rev-vdW-DF2 predicts that solid-state Ga(CH$_{5}$N)H$_{3}$ whose CH$_{5}$N unit is written CN in SMILES (molecular crystal, space group C2/c, 4 formula units per primitive cell) (remark: this method missed its lab check on differences between like compounds; this functional's sublimation energies depend on the pseudopotentials) has a static sublimation energy without vibrational contributions of 79.3 kJ mol⁻¹, a Δ$_{sub}$H at 298 K of 74.1 kJ mol⁻¹, an energy cost of breaking up the lattice into free molecules without geometry relaxation of 88.4 kJ mol⁻¹ and a single-molecule energy change on optimisation in vacuo from the solid-state geometry of -9.1 kJ mol⁻¹.